First-principles data

K3LiAs2O7 in C222_1 by DFT-r2SCAN -> electric field gradient Vzz at Li 0.066 ×10²¹ V/m², electric field gradient asymmetry η at the lithium nucleus 0.26, magnitude of e²qQ/h at the Li site 0.064 MHz, highest Li NQR frequency 0.032 MHz, electric field gradient Vzz at As 14.7 ×10²¹ V/m², electric field gradient asymmetry η at the arsenic nucleus 0.14